First-principles data

Calculations on AgAuO·H2O (P21) with r2SCAN+rVV10 yield an energy of formation of -0.58 eV per atom.
With r2SCAN, we obtain for CoInZn2 (No. 136) an energy of formation of 0.04 eV per atom.
With r2SCAN, we obtain for Ga3Mn2Rh6SnZr2 (No. 160) an energy of formation of -0.70 eV per atom.
Calculations on BiLaO6Sn (No. 33) with r2SCAN+rVV10 yield an energy of formation of -2.13 eV per atom.
Calculations on Bi2Mg10Te7 (No. 4) with r2SCAN+rVV10 yield an energy of formation of -0.79 eV per atom.
With r2SCAN, we obtain for Cu4SnY (No. 216) an energy of formation of -0.20 eV per atom.
With r2SCAN, we obtain for Au2F3Ta (No. 15) an energy of formation of -2.04 eV per atom.
Calculations on BiFe2O6Sb (No. 36) with r2SCAN+U yield an energy of formation of -1.53 eV per atom.
Calculations on MgMoCo (Pc) with r2SCAN yield an energy of formation of 0.07 eV per atom.
Calculations on Cu5InO4 (P-3m1) with r2SCAN yield an energy of formation of -0.60 eV per atom.
Calculations on Cl2O10STe3Y10 (No. 160) with r2SCAN+rVV10 yield an energy of formation of -3.34 eV per atom.
With r2SCAN+rVV10, we obtain for YMo2N5 (C2) an energy of formation of -0.99 eV per atom.
With r2SCAN+rVV10, we obtain for B2Co2O3Se3 (No. 2) an energy of formation of -1.38 eV per atom.
With r2SCAN, we obtain for GeMnN3Zr (No. 5) an energy of formation of -0.87 eV per atom.
With r2SCAN, we obtain for InTi3N3 (P4/mmm) an energy of formation of -1.45 eV per atom.
Calculations on Mg2O4Si (No. 1) with r2SCAN yield an energy of formation of -2.83 eV per atom. When Mg2O4Si (olivine, Pnma) is measured, the formation enthalpy is -508.2 kcal/mol (298 K).
Calculations on B12Ru3V5 (No. 187) with r2SCAN yield an energy of formation of -0.60 eV per atom.
Calculations on Cu5Si3 (No. 11) with r2SCAN yield an energy of formation of 0.00 eV per atom.
Calculations on Cu3O5Sn2 (No. 36) with HSE06+D3 yield an energy of formation of -1.07 eV per atom.
With r2SCAN, we obtain for GeS6Ti2Zn (No. 141) an energy of formation of -1.11 eV per atom.
With r2SCAN, we obtain for Ca3S5Zn2 (No. 62) an energy of formation of -1.80 eV per atom.
With r2SCAN, we obtain for O4OsY (No. 13) an energy of formation of -2.28 eV per atom.
With r2SCAN+rVV10, we obtain for Cr2Se3 (Pbcn) an energy of formation of -0.79 eV per atom. Measurements on Cr2Se3 (γ) find a formation enthalpy of -246.7 kJ/mol (298 K).
With HSE06, we obtain for FeLi3N2 (No. 206) an energy of formation of -0.51 eV per atom.